Simulation summary

When nitrogen at the coincidence-lattice interface of iridium (111) with the (0001) face of β-phase Si3N4 (interfacial solute density of one atom per 1.60 nm², 25:3 surface cells in coincidence at 30°, Si3N4 side strained by 3.2% and 3.2%) is calculated with GGA-PBEsol (remark: the same calculation in r2SCAN missed its lab check; an idealized interface, with no sites tried inside the Si3N4; includes a transfer of charge that parted faces wouldn't have), the change in Griffith work of interfacial separation per solute atom (Rice-Wang, negative if embrittling), solute on the Si3N4 fracture surface is 0.83 eV.